## KRbC2 in #2
DFT-PBEsol results
relative energy E_rel (reference: Pmmn ordering): 21.48 meV per atom